Simulation summary

Task: estimate the r2SCAN result for zinc-blende BiGa [F-43m] (-1.6% uniaxial strain parallel to [001]) (remark: doubtful: the k-mesh, or the interpolation on it, may be too coarse).
Answer: density of states within about 0.2 eV of the Fermi level 0.065 states/eV per atom